Relaxed structures from a DFT study of a recoiling B atom in BN (F-43m); bonded to 4 N, 184-atom cell at 0 K, 48° from pointing at a bonded neighbour, on a line that passes 0.6 Å from the B atom 2.5 Å ahead

They can include metastable forms, forms that only their symmetry keeps from distorting, and reference structures, such as a clean host or a free molecule. Many lattices were held, and may come from another functional. Learned potentials proposed many of the starting structures, and made any amorphous part.

A supercell after a recoil (92 B and 92 N atoms), relaxed in r2SCAN:
184
Lattice="-9.0221 3.6089 5.4133 1.8044 1.8044 10.8266 0 10.8266 3.6089" pbc="T T T"
B 0.034 1.668 1.955
N -2.667 2.592 2.856
N -0.862 4.395 2.857
B -1.767 1.665 3.733
B 0.033 3.489 3.737
B -3.564 3.488 3.764
B -1.753 5.313 3.77
B 0.078 7.139 3.793
B -1.726 8.938 3.797
B 0.015 10.656 3.826
N -0.939 9.882 4.584
N -4.468 2.586 4.66
N -0.861 2.589 4.661
N -6.282 4.387 4.665
N -2.668 4.394 4.661
N -4.472 6.196 4.663
N -0.854 6.201 4.666
N -2.665 8.009 4.661
B -0.025 1.621 5.49
B -1.734 10.67 5.525
B -5.377 3.469 5.589
B -1.788 3.492 5.551
B -7.181 5.275 5.598
B -3.573 5.294 5.577
B 0.03 5.33 5.554
B -5.37 7.098 5.564
B -1.731 7.144 5.595
B -3.551 8.905 5.554
N -2.675 2.591 6.46
N 0.972 2.639 6.508
N -8.086 4.391 6.474
N -4.481 4.388 6.469
N -0.886 4.404 6.461
N -6.277 6.194 6.465
N -2.695 6.179 6.471
N -0.944 7.933 6.538
N -8.082 7.999 6.457
N -4.473 7.998 6.457
N -6.269 9.799 6.451
N -2.666 9.801 6.451
N -4.462 11.61 6.456
N -0.861 11.609 6.454
B -0.01 7.17 7.333
B -1.736 8.875 7.322
B -3.552 10.693 7.344
B 0.054 10.653 7.306
B -3.588 3.493 7.372
B -0.118 3.509 7.366
B -5.377 5.294 7.38
B -1.8 5.319 7.378
B -7.179 7.096 7.361
B -3.568 7.102 7.367
B -8.974 8.908 7.367
B -5.363 8.901 7.351
B -7.166 10.698 7.367
B -5.355 12.488 7.372
N 0.956 4.393 8.236
N -8.069 9.785 8.243
N -6.247 11.602 8.242
N -0.89 2.601 8.265
N -6.259 4.417 8.278
N -2.685 4.398 8.278
N -8.082 6.199 8.267
N -4.473 6.205 8.276
N -0.875 6.182 8.295
N -6.269 7.997 8.259
N -2.691 8 8.29
N 0.93 8.017 8.269
N -4.461 9.801 8.257
N -0.861 9.804 8.263
N -2.663 11.607 8.259
N -8.082 13.413 8.27
B -7.163 8.92 9.143
B -5.363 10.71 9.149
B -1.765 10.691 9.142
B -5.386 3.5 9.178
B -1.8 3.506 9.184
B -7.184 5.284 9.156
B -3.581 5.307 9.181
B -0.036 5.363 9.235
B -5.363 7.109 9.152
B -1.78 7.116 9.172
B -3.559 8.907 9.154
B 0.032 8.912 9.152
B -7.199 12.469 9.214
B -3.571 12.506 9.162
N -7.999 11.538 9.992
N 0.923 2.619 10.064
N -8.075 4.428 10.104
N -4.476 4.409 10.09
N -0.875 4.405 10.08
N -6.271 6.207 10.068
N -2.674 6.206 10.087
N 0.932 6.204 10.075
N -8.081 8.009 10.057
N -4.472 8.004 10.086
N -0.868 8.009 10.077
N -6.246 9.784 10.065
N -2.665 9.811 10.069
N 0.94 9.812 10.075
N -4.468 11.611 10.064
N -0.863 11.619 10.068
N -6.277 13.408 10.079
B -7.18 7.11 10.833
B -5.309 8.972 10.907
B -7.21 10.775 10.931
B -3.576 3.499 10.985
B 0.018 3.496 10.996
B -5.371 5.297 10.978
B -1.779 5.311 10.994
B -3.551 7.113 10.974
B 0.029 7.121 10.988
B -1.759 8.915 10.971
B -3.564 10.725 10.957
B 0.031 10.695 10.97
B -5.391 12.519 10.974
B -1.792 12.512 10.963
B -7.215 14.278 11.014
N -6.27 4.391 11.889
N -2.676 4.406 11.888
N 0.934 4.4 11.881
N -4.459 6.204 11.887
N -0.867 6.208 11.887
N -6.304 7.984 11.911
N -2.663 8.012 11.883
N 0.942 8.008 11.88
N -8.093 9.835 11.864
N -4.472 9.812 11.874
N -0.863 9.814 11.875
N -6.277 11.625 11.87
N -2.677 11.619 11.866
N 0.936 11.606 11.881
N -4.478 13.423 11.881
N -8.007 13.494 11.954
B -7.219 12.557 12.744
B -1.763 3.489 12.775
B -7.182 5.16 12.789
B -3.552 5.291 12.798
B 0.038 5.3 12.788
B -7.187 7.127 12.793
B -5.234 7.108 12.787
B -1.755 7.113 12.793
B -3.547 8.927 12.776
B 0.052 8.92 12.796
B -7.2 9.085 12.769
B -1.764 10.726 12.775
B -5.38 10.751 12.763
B -3.582 12.527 12.776
B 0.023 12.519 12.792
N -4.472 4.398 13.692
N -6.308 6.239 13.658
N -2.664 6.202 13.691
N -4.458 8.012 13.689
N -0.857 8.011 13.689
N -6.281 9.834 13.682
N -2.665 9.816 13.678
N 0.951 9.813 13.685
N -4.473 11.621 13.679
N -0.886 11.628 13.652
N -6.258 13.427 13.707
N -2.683 13.43 13.682
B -3.549 7.095 14.606
B -5.374 8.92 14.591
B -1.746 8.921 14.597
B -3.565 10.719 14.579
B -7.201 10.751 14.582
B -5.377 12.529 14.586
B -1.766 12.523 14.58
B -7.185 14.308 14.573
B -5.317 5.218 14.671
B -7.188 7.106 14.739
N -6.278 8.01 15.502
N -4.476 9.806 15.478
N -6.28 11.617 15.488
N -2.668 11.614 15.477
N -4.466 13.42 15.497
N -0.889 13.442 15.479
B -7.191 8.916 16.41
B -5.374 10.711 16.385
B -7.179 12.516 16.392
B -3.559 12.508 16.385
B -5.363 14.299 16.404
N -6.271 13.414 17.293
B -7.171 14.299 18.223
